formula & symmetry & method & bulk modulus B [GPa] \\
\hline
Lu24Cu7CoO48 & P-1, No. 2 & r2SCAN+U & 167 \\
LaSi3N5 & P2_12_12_1, No. 19 & r2SCAN+rVV10 & 179 \\
Er2CI2 & P-3m1 & r2SCAN+D4 & 36 \\
Cu11Ag9 & Cm, No. 8 & DFT-r2SCAN & 126 \\
KCOF3 & P2_1/c, No. 14 & r2SCAN+rVV10 & 26 \\
Sn13O10F6 & C2/c, No. 15 & DFT-r2SCAN & 15 \\
NdMgNi4H4 & Pmn2_1, No. 31 & DFT-r2SCAN & 119 \\
Sr3Sc4O9 & R3 & r2SCAN+rVV10 & 137 \\